Cd3 Mg1 S4 (space group P4̄3m, #215) / DFT (PBE) / directionally averaged hole effective mass (harmonic mean) 0.413 mₑ
Cs1 P1 Sn1 (space group P6₃mc, #186) / r2SCAN meta-GGA / directionally averaged hole effective mass (harmonic mean) 0.488 mₑ
Se4 Sn1 Ti1 (space group I4̄, #82), superlattice, 1/1 stacking / PW91 / directionally averaged hole effective mass (harmonic mean) 0.686 mₑ
O4 Ta1 Y1 (space group I4̄m2, #119) / DFT (PBE) / directionally averaged hole effective mass (harmonic mean) 2.804 mₑ
Mo1 S3 Se1 W1 (space group P3m1, #156), superlattice, 2/2 stacking / DFT-LDA / directionally averaged hole effective mass (harmonic mean) 0.777 mₑ
O2 Sr1 (space group I4/mmm, #139) / DFT (PBE) (remark: doubtful) / directionally averaged hole effective mass (harmonic mean) 2.547 mₑ
Al1 Ga1 In1 N3 (space group Pmm2, #25), superlattice, 1/1 stacking / DFT (PBEsol) / directionally averaged hole effective mass (harmonic mean) 0.459 mₑ
Mg1 Se2 Zn1 (space group Pmc2₁, #26), superlattice, 1/1 stacking / r2SCAN meta-GGA / directionally averaged hole effective mass (harmonic mean) 0.455 mₑ